Computed values

| formula | symmetry | case | lab value | theory | remark | result |
|---|---|---|---|---|---|---|
| CaGa2 | Imma | - | - | DFT-LDA | - | theoretical band gap 0.00 eV |
| tetragonal Al2Mo | I41/amd | at 4 GPa | - | GGA-PBE | doubtful: the average over energy may be far from the value at the Fermi level itself, and can even change the other way | density of states within about 0.4 eV of the Fermi level 0.765 states/eV per atom |
| NbAs | I41md | - | - | RPBE | - | shear modulus (Hill average) 84.17 GPa; Young's modulus (Hill average) 213.6 GPa; elastic constant C11 254.8 GPa; elastic constant C12 132.1 GPa; elastic constant C13 104.6 GPa; elastic constant C33 206.8 GPa |
| monoclinic SiSn | C2/c | biaxial ε∥ = -1%, (001) plane | - | GGA-PBE | - | lattice constant a 8.494 Å; lattice constant b 8.490 Å; lattice constant c 7.306 Å; density 4.496 g/cm³; mean distance to the nearest neighbour 2.497 Å; shortest distance from Si to its first shell of neighbours 2.378 Å |
| trigonal WSiGe | P3212 | +1.5% axial strain along [0001] at fixed cross-section | - | r²SCAN | - | lowest optical phonon at the zone centre (negative if imaginary) 124.6 cm⁻¹ |
| orthorhombic RbK5S6 | Amm2 | - | - | PET-OMAD-S (machine-learned potential) | - | shear modulus (Hill average) 10.19 GPa; Young's modulus (Hill average) 26.04 GPa |
| GaInO3 II | - | - | - | mBJ | - | mean electron effective mass 0.31 m_e |
| wurtzite AlSb | - | biaxial ε∥ = -1.2%, (11-20) plane | unstrained AlSb (cubic, F-43m): density 4.26 g/cm³ (298 K) | GGA-PBE | - | lattice constant a 4.364 Å; lattice constant c 7.146 Å; density 4.151 g/cm³; mean distance to the nearest neighbour 2.676 Å; shortest distance from Al to its first shell of neighbours 2.676 Å; longest distance from Al to its first shell of neighbours 2.687 Å |